Task: estimate the PET-OMat-S (machine-learned potential) result for kesterite Ag2ZnSiSe4.
Answer: isotropic shear modulus μ (Hill approximation) 17.45 GPa, polycrystalline Young's modulus (Hill) 47.01 GPa, elastic constant C11 69.50 GPa, elastic constant C12 44.74 GPa, elastic constant C13 43.34 GPa and elastic constant C33 60.46 GPa

Task: estimate the EAM (force field) result for Au [Im-3m].
Answer: isotropic shear modulus μ (Hill approximation) 16.31 GPa, polycrystalline Young's modulus (Hill) 47.38 GPa and total energy with respect to the face-centered cubic phase 20.55 meV/atom
Experiment gives Au (Fm-3m) a shear modulus of 27.8 GPa (298 K). Experiment gives Au (phase not stated) a Young's modulus of 79 GPa (polycrystal, bonding wire, >99.99% purity).

Q: What does MACE-MPA-0 (machine-learned potential) give for orthorhombic HfZrNb2N4 [Pmmm]?
A: The isotropic shear modulus μ (Hill approximation) is 89.21 GPa and the polycrystalline Young's modulus (Hill) is 241.2 GPa.

Task: estimate the GFN1-xTB (tight binding) result for hexagonal boron nitride [P-6m2].
Answer: isotropic shear modulus μ (Hill approximation) 78.64 GPa, polycrystalline Young's modulus (Hill) 195.1 GPa, elastic constant C11 837.4 GPa, elastic constant C12 238.8 GPa and elastic constant C13 0.90 GPa
When BN (cubic, F-43m) is measured, the shear modulus is 409 GPa. When BN (h-BN, P63/mmc) is measured, the Young's modulus is 84 GPa (ceramic, 298 K).

Task: estimate the PET-OMAD-S (machine-learned potential) result for monoclinic zirconium disulfide [P21/c].
Answer: isotropic shear modulus μ (Hill approximation) 35.83 GPa, polycrystalline Young's modulus (Hill) 89.69 GPa, Poisson's ratio (Voigt–Reuss–Hill average) 0.252, longitudinal wave velocity of the polycrystalline aggregate 4.986 km/s, vt (polycrystal) 2.873 km/s and θD from elastic constants 351.0 K

Q: What does PET-OMat-S (machine-learned potential) give for trigonal Co7Ge2Si2 [P3m1]?
A: The isotropic shear modulus μ (Hill approximation) is 54.75 GPa, the polycrystalline Young's modulus (Hill) is 148.5 GPa, the elastic constant C11 is 297.9 GPa, the elastic constant C12 is 180.2 GPa, the elastic constant C13 is 109.0 GPa and the elastic constant C33 is 211.6 GPa.

Task: estimate the MACE-MPA-0 (machine-learned potential) result for tetragonal RbCdScN2 [P-4m2].
Answer: isotropic shear modulus μ (Hill approximation) 15.44 GPa, polycrystalline Young's modulus (Hill) 41.32 GPa, elastic constant C11 95.41 GPa, elastic constant C12 66.90 GPa, elastic constant C13 7.91 GPa and elastic constant C33 61.26 GPa

Task: estimate the SevenNet-l3i5 (machine-learned potential) result for orthorhombic CoNi2TiAl4 [Pmmm].
Answer: isotropic shear modulus μ (Hill approximation) 46.48 GPa and polycrystalline Young's modulus (Hill) 126.5 GPa

Q: What does MACE-MPA-0 (machine-learned potential) give for tetragonal PbSnTi2O6 [P4/mmm]?
A: The isotropic shear modulus μ (Hill approximation) is 86.24 GPa, the polycrystalline Young's modulus (Hill) is 223.3 GPa, the elastic constant C11 is 292.2 GPa, the elastic constant C12 is 125.5 GPa, the elastic constant C13 is 126.0 GPa and the elastic constant C33 is 293.0 GPa.

Task: estimate the PET-MAD-S 1.6 (machine-learned potential) result for WV3P4 [P-3m1].
Answer: isotropic shear modulus μ (Hill approximation) 129.2 GPa, polycrystalline Young's modulus (Hill) 315.2 GPa, elastic constant C11 291.1 GPa, elastic constant C12 92.52 GPa, elastic constant C13 143.6 GPa and elastic constant C33 380.5 GPa

Task: estimate the r²SCAN result for trigonal BaMg2Bi2 [P-3m1].
Answer: isotropic shear modulus μ (Hill approximation) 24.38 GPa, polycrystalline Young's modulus (Hill) 59.59 GPa, elastic constant C11 68.75 GPa, elastic constant C12 19.96 GPa and elastic constant C13 19.61 GPa

Task: estimate the MACE-MPA-0 (machine-learned potential) result for monoclinic TiNbO4 [P21].
Answer: isotropic shear modulus μ (Hill approximation) 67.76 GPa, polycrystalline Young's modulus (Hill) 182.1 GPa, Poisson's ratio (Voigt–Reuss–Hill average) 0.344, longitudinal wave velocity of the polycrystalline aggregate 7.324 km/s, vt (polycrystal) 3.575 km/s and θD from elastic constants 542.8 K